[HSE06+D3] PbMgGa2O8H4 (space group P-1): total magnetic moment per atom = 0.00 μ_B/atom
[derived from HSE06, and from the study of doping limits (r2SCAN, against HSE06's band edges)] Al4Ga2Cu2TeS9 (space group P1): energy difference between the n-type and p-type doping limits = 0.67 eV
[r2SCAN] NiPt2Zn (space group P4/mmm): calculated band-gap energy = 0.00 eV
[r2SCAN] Pd6Ac2Si (space group P4mm): bulk modulus K = 112 GPa
[LDA against the same mixture relaxed again] VCu3O4 (space group I-42m), compare: mixture: LDA decomposition energy (compound minus competing-phase mixture) = -2 meV/atom
[r2SCAN] CdGe2O5 (space group Pbam): volume = 10.7 Å³ per atom
[r2SCAN] YInSe2 (space group R-3m): shear modulus = 24 GPa, Young's modulus E = 60 GPa
[a hydrogen-like model (on r2SCAN's band mass)] Cu3TaSe2S2 (space group Pmn21), Hf on Ta's site (remark: a hydrogen-like estimate): min(ET − EV, EC − ET) for the deepest defect level = 0.05 eV, dopant acceptor ionisation energy from the valence-band edge = 0.05 eV
[r2SCAN+rVV10] BaLa4As2Se2S (space group I4/mmm): volume = 29.3 Å³ per atom
[r2SCAN] AgPd6Na (space group P63/mmc) (remark: the magnetic order is undecided): maximum local magnetic moment = 0.20 μ_B, magnetization = 0.11 T, absolute value of the spin polarization at EF = 3 %, energy change from FM to the most stable non-FM ordering = 1 meV per magnetic atom
[r2SCAN] CoMnMoN3 (space group Cm): calculated band-gap energy = 0.00 eV
[r2SCAN] TaCoAs (space group Pnma): density ρ = 12.66 g/cm3, energy relative to competing phases = 66 meV/atom, cohesion energy = 5.53 eV/atom, density of states at the Fermi energy = 0.40 per eV per atom
[r2SCAN] Ba3Ca4H12BrCl (space group I4mm): volume = 17.7 Å³ per atom
[HSE06+D3] LiCd5InS7 (space group Pm): formation energy per atom = -0.80 eV/atom
[r2SCAN+rVV10] CdTe (space group Pnnm): shear modulus = 12 GPa, Young's modulus E = 31 GPa [measured: CdTe (F-43m): shear modulus = 14.2 GPa, Young's modulus = 38.4 GPa]
[HSE06] CdCa3O4 (space group Cmmm): calculated minimum direct band gap = 4.48 eV
[r2SCAN] Ir4Zn2Al3 (space group I4/mmm): total magnetic moment per atom = 0.00 μ_B/atom
[HSE06] alpha-Sr3(PO4)2 (space group R-3m): calculated minimum direct band gap = 7.57 eV, density ρ = 4.49 g/cm3, energy relative to competing phases = -27 meV/atom [measured: density = 4.53 g/cm³ (trigonal)]
[r2SCAN] FeZrSb (space group F-43m): density ρ = 7.60 g/cm3, energy relative to competing phases = 117 meV/atom, cohesion energy = 4.73 eV/atom, density of states at the Fermi energy = 0.38 per eV per atom
[r2SCAN] Zr6In3N4 (space group P63/mmc): formation energy per atom = -1.30 eV/atom
[r2SCAN+rVV10] Nb14C6NTe7Se7 (space group P3): volume = 18.5 Å³ per atom
[r2SCAN+rVV10] SnO (space group P4/ncc): interlayer sliding barrier = 3.95 meV/Å^2, interlayer sliding barrier (at the harder gap if there are two) = 3.95 meV/Å^2
[r2SCAN+rVV10] Y5Ag2Sb2 (space group Cmce), neutral Sb vacancy, Sb-rich: defect formation energy = 3.81 eV
[HSE06] Ca9Si4O16(O2) (space group P21/c): volume = 13.8 Å³ per atom